{"compound": "K2LiAlH6", "space_group": "#166", "system": "vacancy on the K sublattice, site 6c at 0 0 0.29", "method": "r²SCAN with HSE06 band edges", "remark": "further charges may be stable", "emission width at 300 K (electron capture at charge 0) [eV]": 1.06}
{"compound": "MgZnSe2", "space_group": "#115", "system": "Fe substitutional on Mg", "method": "HSE06 hybrid DFT", "emission width at 300 K (electron capture at charge +1) [eV]": 0.32}
{"compound": "tetragonal BaTiO3", "space_group": "P4mm", "system": "Cl on O's site, site 1b at 0.5 0.5 0.04", "method": "DD-RSH-CAM", "remark": "further charges may be stable; By its imaginary polar vibration the perfect crystal would distort at 0 K, and these numbers are for the undistorted form", "emission width at 300 K (hole capture at charge 0) [eV]": 0.67}
{"compound": "gamma-Si3N4", "space_group": "Fd-3m", "system": "interstitial N", "method": "r²SCAN with HSE06 band edges", "remark": "further charges may be stable", "emission width at 300 K (hole capture at charge -1) [eV]": 0.73}
{"compound": "Ca(OH)Cl", "space_group": "#186", "system": "N substitutional on O", "method": "r²SCAN with HSE06 band edges", "emission width at 300 K (hole capture at charge -1) [eV]": 0.61}
{"compound": "CaMg2Bi2", "space_group": "P-3m1", "system": "Bi vacancy", "method": "r²SCAN+rVV10 with HSE06 band edges", "emission width at 300 K (hole capture at charge 0) [eV]": 0.29}
{"compound": "wollastonite-2M (CaSiO3)", "system": "C substitutional on O, site 4e at 0.27 0.12 0.39", "method": "r²SCAN with HSE06 band edges", "emission width at 300 K (hole capture at charge -1) [eV]": 0.75}
{"compound": "Sr2MgAs2", "space_group": "#36", "system": "Fe substitutional on Mg", "method": "r²SCAN+rVV10 with HSE06 band edges", "emission width at 300 K (electron capture at charge +1) [eV]": 0.31}
{"compound": "Ba4PtTi2O10", "space_group": "#64", "system": "vacancy on the Ba sublattice, site 8f at 0 0.23 0.1", "method": "r²SCAN with HSE06 band edges", "remark": "further charges may be stable", "emission width at 300 K (electron capture at charge -1) [eV]": 0.59}
{"compound": "cristobalite-like BPO4", "system": "F substitutional on O", "method": "r²SCAN with HSE06 band edges", "emission width at 300 K (hole capture at charge -1) [eV]": 0.92}
{"compound": "HfZrO4", "space_group": "#65", "system": "Al substitutional on Zr", "method": "DD-RSH-CAM", "emission width at 300 K (electron capture at charge 0) [eV]": 0.81}
{"compound": "La4N2Se3", "space_group": "#15", "system": "vacancy on the N sublattice", "method": "r²SCAN+rVV10 with HSE06 band edges", "remark": "further charges may be stable", "emission width at 300 K (electron capture at charge +3) [eV]": 0.39}
{"compound": "NaNO", "space_group": "#14", "system": "Cl substitutional on O, site 4e at 0.03 0.15 0.86", "method": "r²SCAN with HSE06 band edges", "emission width at 300 K (hole capture at charge -1) [eV]": 0.74}
{"compound": "GaAl3O6", "space_group": "R-3", "system": "N on O's site, site 18f at 0.01 0.71 0.37", "method": "r²SCAN with HSE06 band edges", "remark": "further charges may be stable", "emission width at 300 K (electron capture at charge 0) [eV]": 0.78}
{"compound": "tetragonal PbTiO3", "space_group": "P4mm", "system": "interstitial Fe", "method": "HSE06 hybrid DFT", "remark": "further charges may be stable", "emission width at 300 K (electron capture at charge +3) [eV]": 0.59}
{"compound": "Bi4Ti3O12", "space_group": "Pc", "system": "Bi on Ti's site, site 2a at 0.83 0.25 0.49", "method": "r²SCAN with HSE06 band edges", "emission width at 300 K (electron capture at charge +1) [eV]": 0.66}